Calculated properties

otherwise H-saturated Si(001)(2×1), reaction Si3H8(g) → Si2H5* + SiH3* (dissociative adsorption; Si2H5 goes to the Si atom and SiH3 to the Ge atom) at neighbouring atoms of two dimers in one row (bare Si and bare Ge), 2.36 nm² simulation cell by transition-state theory on rev-vdW-DF2//r2SCAN+rVV10 (remark: r2SCAN+rVV10 missed its lab check on barriers; a lower path may exist) -> log10 of the rate constant of crossing the barrier in s⁻¹ (from the adsorbed state, 800 °C) 10.5, log10 of the rate constant of crossing the barrier in s⁻¹ (from the adsorbed state, 1000 °C) 10.7
clean Ru(0001), Ta atom (bonded to 5 Cl, and to 3 Ru of the surface) of intact adsorbed TaCl5, adsorption density 0.99 nm⁻² by r2SCAN+rVV10 -> shortest bond length Ta-Cl 2.36 Å, longest bond length Ta-Cl 2.60 Å, shortest bond length Ta-Ru (to the surface) 2.49 Å, longest bond length Ta-Ru (to the surface) 2.93 Å, height above the adsorbate-free surface's top heavy atom 2.2 Å
fluorinated anatase TiO2(101), with 10.3 F per nm², top Ti atom (originally bonded to 4 O and 2 F) carrying 1 Cl (the surface has 1 F fewer), 1.16 nm² cell by r2SCAN+rVV10 -> Bader charge of the Ti atom 2.32 e, outward displacement of the Ti atom 0.02 Å, length of the Ti atom's shortest bond to the surface 1.93 Å, number of the Ti atom's remaining bonds to the surface 5
amorphous InGaZnO4, O atom (bonded to 2 In and 1 Ga; 3.41 Å from the defect) at an O vacancy holding one H (charge -1; as H on metal; the missing O was bonded to 1 In, 1 Ga and 1 Zn; nearest metals Ga at 1.4 Å, In at 1.7 Å, Zn at 2.2 Å, Zn at 3.3 Å and In at 3.5 Å) by r2SCAN meta-GGA (remark: not checked against measurements; a learned potential made the glass; metals trap two of the electrons, and in HSE06 such forms are almost never as stable as charge +1; without the cell's charged background, about 0.2 eV higher per unit of positive charge; with the core hole its sign may differ) -> initial-state O 1s binding-energy shift (relative to its element's mean in the defect-free film) -0.23 eV, initial-state O 1s binding-energy shift (relative to the same atom without the defect) -0.10 eV
SiH3OCH3_ads → SiH2OCH3_ads + H_ads on silicon-terminated NbSi2(10-12) by RPBE//rev-vdW-DF2 -> activation barrier from the adsorbed reactant 0.04 eV, energy of the transition state relative to the gas-phase reactant -0.22 eV
a-SiO2 with a surface OH coverage of 4.1 per nm², reaction O-H* + SiH3(NiPr2) → O-SiH2(NiPr2)* + H2 (SiH3(NiPr2) = (diisopropylamino)silane), 1.45 nm² periodic slab model by optB88-vdW//r2SCAN+rVV10 (remark: r2SCAN+rVV10 missed its lab check on barriers; one patch of a glass that a learned potential made; the slab has a lower form) -> transition-state energy (relative to the separated reactants) 0.16 eV
a-HfO2 with a surface OH coverage of 6.7 per nm², reaction Ta(NMe2)5 → Ta(NMe2)4* + NMe2* (with one of the surface's OH pulled off it and onto the Ta, so that the unit has no bond to the surface; Ta(NMe2)5 = pentakis(dimethylamido)tantalum), 1.19 nm² periodic slab model by r2SCAN+rVV10 (remark: one patch of a glass that a learned potential made) -> Bader charge of the reacting Hf atom at the transition state 2.71 e, Bader charge of the reacting O atom at the transition state -1.31 e, Bader charge of the reacting Ta atom at the transition state 2.68 e, Bader charge of the reacting N atom at the transition state -1.20 e
bare Mo(110), reaction HfCl4 → HfCl3* + Cl* (dissociative adsorption), 1.12 nm² cell by rev-vdW-DF2//r2SCAN+rVV10 (remark: r2SCAN+rVV10 missed its lab check on barriers) -> activation barrier (from the adsorbed state) 0.03 eV, transition-state energy (relative to the separated reactants) -2.84 eV, reverse barrier 0.00 eV
AlH2(dmap) adsorbed on Al/Ni-terminated NiAl(110), dmap: 1-dimethylamino-2-propoxide by rev-vdW-DF2 -> C-O bond length within the adsorbate 1.44 Å, Al-N bond length within the adsorbate 2.17 Å, longest C-N bond length within the adsorbate 1.49 Å, longest Al-H bond length within the adsorbate 1.88 Å
clean (100) facet of TiN, ordered monolayer of the phosphonic acid C12H27O3P (R-PO(OH)2 → RPO3* + H2, R = dodecyl), areal density 3.74 nm⁻², 1-molecule supercell by optB88-vdW on rev-vdW-DF2 geometries (remark: not checked against measurements) -> reaction energy per molecule (from the uncoated surface and the gas, negative if favourable) -4.26 eV
one N atom replacing one O atom in amorphous In-Zn oxide (In:Zn atomic ratio 1:5), n-type limit (EF at the CBM), ½N2 and ½O2 reservoirs, O site with pre-defect bonds to Zn of 1.96, 1.99, 2.01 and 2.09 Å by HISS (remark: a learned potential made the glass; not checked against measurements, and a related check on crystals missed; a single hole may be bound too weakly; one site in one model) -> formation energy (charge 0) 4.77 eV
Hacac adsorbed on Pt(111), Hacac: acetylacetone (enol) by optB88-vdW//rev-vdW-DF2 (remark: the same calculation in rev-vdW-DF2 missed its lab check) -> adsorption energy (negative if bound) -1.22 eV, formation energy (against CH4(g), H2O(g) and H2(g)) 4.01 eV